Compound & Symmetry & System & Theory & Remark & Result \\
\hline
La4SnSbSe2 & P2/m & neutral Sn vacancy, 32-atom cell, from the pure elements & HSE & doubtful: it includes the strain energy of another functional's geometry & formation energy 2.58 eV \\
tetragonal AlPt$_{3}$ & P4/mbm & Pb dopant on an Al site, site fraction 1/8 & HSE & - & substitution energy 2.79 eV \\
GaMnPd$_{2}$ & I4/mmm & - & GGA-PBEsol & - & magnetic moment 1.02 μB per atom \\
Pt5PdTe4S8 & P1 & - & rev-vdW-DF2 & - & volume 21.2 Å³ per atom \\